Calculated properties

SevenNet-0+D3(BJ) (machine-learned potential) predicts that Br4Cs2F2Sn (C2/m, #12) (remark: without LO-TO splitting) has a highest phonon wavenumber at q = 0 (without LO–TO splitting) of 445 cm⁻¹.
PBEsol+D3(BJ) gives CdHgSSe (P3m1) (-2.4% biaxial strain in the (0001) plane) (remark: without LO-TO splitting) a highest phonon wavenumber at q = 0 (without LO–TO splitting) of 285 cm⁻¹.